First-principles data

* Pb6SiS8 (space group F-43m): DFT (r2SCAN) reciprocal of the direction-averaged inverse hole effective mass 1.139 m_e
* PdNi3GeSi3 (space group R3): r²SCAN-L atomic volume 13 A^3/atom
* tetragonal RhNi3Cu4 (space group I4/mmm, no. 139), at 20 GPa: PBEsol+DMFT largest paramagnetic-state d-shell local moment at long times 0.305 μ_B, largest unscreened (instantaneous) d-shell local moment 1.124 μ_B, quasiparticle mass enhancement 1.702
* Al4SiO8 (space group C2/m), -2.4% biaxial strain in the (001) plane: DFT (r2SCAN) me* 0.43 m_e
* FeRhPt4 (space group Amm2), on the lattice of FeRhNi4: mBEEF total magnetic moment per atom 0.7 μB per atom
* trigonal Hf2TaWS8 (space group P3m1, no. 156): rVV10 (remark: without LO-TO splitting) top zone-centre optical mode 343 1/cm
* orthorhombic Ag5PO4F2 (space group Amm2, no. 38), +3% uniaxial strain along [100]: DFT-PBEsol atomic volume 14 A^3/atom
* Y3RuSn3Ge2 (space group P-62m), +1.5% uniaxial strain along [1-100]: DFT (LDA) calculated VBM–CBM gap 0.0 eV